Calculated properties

We ran PBEsol ΔSCF on r2SCAN+rVV10 geometries on an F atom (bonded to Hf of the surface) of reacted SF4 (split into F3S (with no bond to the surface) and F (on Hf)) on fluorinated monoclinic HfO2(-111), with 18.3 F per nm² (coverage 0.76 per nm²) (remark: its lab check passed, but had no case like this; the surface is metastable, as it has a lower form; other products may be lower) and found that its EB(F 1s) (adsorbate-free surface E_vac = 0, calibrated to one experimental line) is 691.43 eV.

When an added F atom (bonded to 1 Zr at 2.07 Å and 1 Hf at 2.17 Å with an angle of 123°; 0.7 Å into the orthorhombic Hf0.5Zr0.5O2 from the interface) at an O vacancy with added F (charge +1; 0.7 Å into the orthorhombic Hf0.5Zr0.5O2 from the interface) in a stack of o-Hf0.5Zr0.5O2(100) on a-SiO2 is calculated with PBEsol ΔSCF on HSE06 geometries (remark: atoms' shifts narrowly missed their lab check; one small model of the interface; the alloy is an ordered stand-in), the core-level F 1s binding energy (from the valence band maximum of orthorhombic Hf0.5Zr0.5O2, calibrated to one measured line) is 683.65 eV.

When an added F atom (bonded to 2 Si at 1.68 to 1.77 Å with an angle of 167°; 0.3 Å into the amorphous SiO2 from the interface) at a regular Si-Si bond with added F (charge +1; 0.2 Å into the amorphous SiO2 from the interface) in a stack of SiO2/Si(001) stack is calculated with PBEsol ΔSCF on HSE06 geometries (remark: atoms' shifts narrowly missed their lab check; one small model of the interface), the F 1s peak position in binding energy (zero at the Si VBM, one-point experimental calibration) is 688.90 eV.

When an F atom (bonded to C; F-C 1.42 Å; one of 3 alike) of intact adsorbed hexafluorobutadiene on clean (100) facet of the cubic polymorph of TaN (distorted structure) (coverage = 0.65/nm2) is calculated with PBEsol ΔSCF on r2SCAN+rVV10 geometries (remark: its lab check passed, but had no case like this; the thin slab distorts; the surface is metastable, as it has a lower form; the slab is probably too thin, so it may be 0.4 eV off; at best metastable, as a reacted form is lower), the F 1s core-level binding energy (CLBE, Fermi-level reference, aligned to one measured peak) is 686.30 eV.

We ran PBEsol ΔSCF on r2SCAN+rVV10 geometries on an F atom (bonded to Si of the surface; one of 3 alike) of reacted ClF3 (split into Cl (on Si) and 3 × F (on Si)) on (2×1)-reconstructed Si0.5Ge0.5(100) with each dimer atom capped by a single Cl (coverage = 0.82/nm2) (remark: one random arrangement of the alloy; other products may be lower) and found that its EB(F 1s) (adsorbate-free surface E_vac = 0, calibrated to one experimental line) is 691.75 eV.

When an added F atom (bonded to 1 Ge at 1.73 Å; 0.7 Å into the amorphous GeO2 from the interface) at a Ge dangling bond (backed by two Ge and one O) with added F (charge 0; 0.1 Å into the Ge from the interface) in a stack of GeO2 on Ge(001) is calculated with PBEsol ΔSCF on HSE06 geometries (remark: atoms' shifts narrowly missed their lab check; one small model of the interface), the F 1s peak position in binding energy (zero at the Ge VBM, one-point experimental calibration) is 684.31 eV.

We ran HSE06 ΔSCF on r2SCAN+rVV10 geometries on an F atom (bonded to C; one of 3 alike) of intact adsorbed CF3COOH on clean anatase TiO2(101) (coverage = 0.86/nm2) (remark: its lab check passed, but had no case like this) and found that its EB(F 1s) (adsorbate-free surface E_vac = 0, calibrated to one experimental line) is 693.77 eV.

We ran HSE06 ΔSCF on an added F atom (bonded to 1 In at 2.11 Å, 1 Zn at 2.13 Å and 1 Hf at 2.72 Å; 0.9 Å into the amorphous InGaZnO4 from the interface) at an O vacancy with added F (charge +1; 0.9 Å into the amorphous InGaZnO4 from the interface) in a stack of a-HfO2/a-InGaZnO4 stack (remark: atoms' shifts narrowly missed their lab check; one small model of the interface; includes a wider rearrangement of the stack) and found that its F 1s BE vs. amorphous InGaZnO4 VBM (calibrated to one measured line) is 681.46 eV.